Calculations on InPaF8 (P-4) (ion: F, by: vacancy) with the learned potential PET-MAD (on structures that it relaxed and DFT didn't) yield an Em for F vacancy migration (ML potential) of 0.20 eV and a MLIP migration energy for three-dimensional vacancy-mediated F diffusion of 0.32 eV.

Calculations on CaNpF6 (P21/m, #11) (ion: F, by: vacancy) with the learned potential PET-OMat (on structures that it relaxed and DFT didn't) yield an Em for F vacancy migration (ML potential) of 0.21 eV and a MLIP migration energy for three-dimensional vacancy-mediated F diffusion of 0.42 eV.